Calculated properties

[r2SCAN] Li3FeCo2O6 (space group C2/m): net magnetization = 0.42 μB per atom
[PBE+D3(BJ)] hexagonal AlBAs2 (space group P-6m2): volumetric mass density = 3.479 g/cc, mean NN distance = 2.191 angstrom, lattice constant a = 3.795 angstrom, lattice parameter c = 7.180 angstrom, mean distance between the arsenic site and the 3 closest atoms = 2.191 angstrom